DFT results

When V4S9Br4 in P4/nmm, #129 is calculated with r2SCAN+rVV10, the one-dimensional rms displacement of V atoms at 0 K is 0.044 Å, the one-dimensional rms displacement of S atoms at 0 K is 0.056 Å and the one-dimensional rms displacement of Br atoms at 0 K is 0.048 Å.